Calculated properties

Compound & Space group & System & Method & Remark & Result & experimental value \\
\hline
Ba3SrTi4O12 & I4mm & O migration by the vacancy mechanism, charge: -2, path: the easiest that leads in all three directions & r2SCAN on a learned potential's paths & - & migration barrier in all three directions 0.81 eV & - \\
Fe$_3$Al$_2$Si$_4$ & Cmcm & neutral Al vacancy, μ_Al at the Al-rich limit & r²SCAN & - & unrelaxed formation energy 2.38 eV; change of net moment 0.0 μB & - \\
Mg$_6$SeS$_5$ & C2/m & (131)-oriented surface, Mg$_6$SeS$_5$-terminated, with Mg$_6$SeS$_5$ beneath & r²SCAN & - & surface energy 0.47 J/m2 & - \\
Al2S3 & I41/amd & S on Al's site, site 16h at 0 0.02 0.67, in the growth that favours it most & r2SCAN with HSE06 band edges & - & formation energy with Fermi level in mid gap 1.74 eV & - \\
ZrNb3(PO4)6 & R3 & (10-14) surface, ending in 2 O over 2 P, from the bulk band edges & HSE & - & electron affinity 5.30 eV & - \\
ilmenite nickel titanium trioxide & - & (10-14)-oriented surface, O-terminated, with 2 O beneath & r2SCAN+U & - & outer atoms move out from slab middle (O) -0.08 Å & - \\
tetragonal silver gallium disulfide & - & Ga vacancy, optimal growth conditions for forming the defect & r2SCAN with HSE06 band edges & further charges may be stable & formation energy with Fermi level at valence band top (charge -3) 6.08 eV & - \\
Ba$_3$TiS$_5$ & I4/mcm & K-for-Ba substitution, Wyckoff site 8h, x = 0.16, y = 0.66, z = 0, growth conditions giving the lowest defect formation energy & r2SCAN+rVV10 with HSE06 band edges & - & formation energy with Fermi level at valence band top (charge +1) 0.48 eV; formation energy with Fermi level at valence band top (charge 0) 0.57 eV; formation energy with Fermi level at valence band top (charge -1) 0.91 eV & - \\
Hg0.491Mg0.509S & F-43m & random alloy & r2SCAN+rVV10 & - & mixing energy 6.2 meV/atom; interaction parameter 0.049 eV per shared site; density 4.96 g/cm³; volume above Vegard's law -0.3 % & - \\
Fe$_3$GaGe$_2$ & P6/mmm & (0001)-oriented surface, terminated by 2 Ge, with Fe$_3$Ga beneath and, on the other side, Fe$_3$Ga-terminated, with 2 Ge beneath & r²SCAN & - & mean surface energy 1.55 J/m²; mean tensile surface stress averaged over directions 1.2 N/m & - \\
Ag2CuTaTe4 & P-42m & (1 1 0) slab, half a plane of Ag2Te2 termination above CuTaTe2 & r2SCAN+rVV10 & - & outer atoms move out from slab middle (Te) 0.00 Å; outer atoms move out from slab middle (Ag) -0.39 Å & - \\
AgScSe2 & P-3m1 & self-trapped electron & r²SCAN & no self-trapped carrier was found & trapping energy 0.00 eV & - \\
SrEr2S4 & Pnma & (100) surface, ending in Sr over S, from the bulk band edges & HSE & 4f levels left out & electron affinity 2.49 eV & - \\
aluminium arsenide & - & - & r²SCAN & - & energy above hull 0.0 meV/atom; cohesive energy 3.86 eV/atom; density 3.70 g/cm³ & cohesive energy 4 eV per atom (zincblende), density 3.76 g/cm³ (cubic, 300 K) \\
Sr$_2$GaAsSe$_5$ & Cmc2$_1$ & (010)-oriented surface, terminated by half a layer of Se, with Se beneath, from the bulk band edges & r2SCAN+rVV10 & - & ionization energy 5.80 eV & - \\
orthorhombic perovskite TbRhO$_3$ & - & (001)-oriented surface, terminated by 2 O, with O beneath, from the bulk band edges & HSE & 4f levels left out & ionization energy 5.84 eV & - \\